Computed values

Formula & System & Theory & Remark & Desorption energy of the gaseous product [eV] \\
\hline
a-SiO2 (4.1 F/nm²) & etch step (*O)SiF3 + ClF3(g) → *OClF2 + SiF4(g) (ClF3 breaking the last Si-O back bond; once the site has reacted with 2 HF), Si center with bond distances of 1.56, 1.57 and 1.57 Å to F and 1.60 Å to O before reaction, 1.60 Å bond cleaved, 1.45 nm² simulation cell & HSE06-D3(BJ)//r2SCAN+rVV10 with a CCSD(T) cluster correction & not checked against measurements; a better way to the gas may need less; one patch of a glass that a learned potential made; one site of one small amorphous model; the surface is metastable, as it has a lower form & 0.37 \\